A neutral K-on-Cs antisite (next to 3 Bi and 6 Cs) in Cs5KBi2 [P-6m2] (32-atom cell) was studied in r2SCAN meta-GGA, where its mean radial displacement of the defect's first coordination shell (positive outward) equals -0.055 Å and its largest atomic shift in the host crystal equals 0.127 Å.
Within r²SCAN+rVV10, the Re$_\text{Sc}$ defect in perovskite yttrium scandate (1/8 substitution) (remark: doubtful: it includes the strain energy of another functional's geometry) is found to have a ΔE$_{sub}$ of 7.7 eV.
The (010) surface of GaAlB2P4 [Cm] (8.7 Å film) was studied in r2SCAN meta-GGA, where its ionization potential equals 5.6 eV.
Within DFT (PBEsol), the Sn$_\text{Al}$ defect in AlC$_{3}$Y$_{3}$ [Pmma] (1/4 substitution) is found to have a ΔE$_{sub}$ of -0.3 eV.
Within PET-OMat-S (machine-learned potential), Br$_{6}$MnRbV [P312] is found to have a modulus of rigidity (Hill average) of 6.04 GPa, a modulus of elasticity (Hill average) of 15.84 GPa, a stiffness matrix element C11 of 31.60 GPa, a stiffness matrix element C12 of 14.12 GPa, a stiffness matrix element C13 of 9.00 GPa and a stiffness matrix element C33 of 13.38 GPa.
Within rVV10, CaO$_{6}$S$_{2}$ [R3] is found to have a frequency of the lowest Γ-point optical mode (negative values denote imaginary frequencies) of 92.48 1/cm.
ordered In$_{0.5}$Ga$_{0.5}$AlO$_{3}$ (0 0 1) [C2/c] (7.8 Å thick) was studied in WC (remark: doubtful: it includes the strain energy of another functional's geometry), where its specific surface energy equals 1.5 J/m^2.
Within HSE06 hybrid DFT, the Li$_\text{Au}$ defect in AuGa$_{2}$Mg$_{2}$ [C2/m] (1/6 substitution) is found to have a DOS within ~0.4 eV of E$_{F}$ of 0.257 states/eV per atom.
Within DFT (PBEsol), Fe$_{4}$Pt$_{5}$ (1 1 0) [I4/mmm] (22.7 Å thick) is found to have a specific surface energy of 2.6 J/m^2.
Within DFT (PBEsol), the Va$_\text{Ti}^{0}$ defect (site 1 of 2) in ordered Hf$_{0.2}$Zr$_{0.4}$Ti$_{0.4}$N [I4mm] (50-atom supercell) is found to have a DOS within ~0.4 eV of E$_{F}$ of 0.355 states/eV per atom.
Within DFT (PBEsol), the Ge$_\text{Sn}$ defect in Hf$_{5}$Sb$_{2}$Sn [C2/c] (1/4 substitution) is found to have a DOS within ~0.4 eV of E$_{F}$ of 0.683 states/eV per atom.
Within DFT (PBEsol), the Si$_\text{Cr}^{0}$ defect (site 2 of 2) in Cr$_{5}$MnSi$_{2}$ [P-4m2] (32-atom supercell) is found to have a DOS within ~0.4 eV of E$_{F}$ of 0.778 states/eV per atom.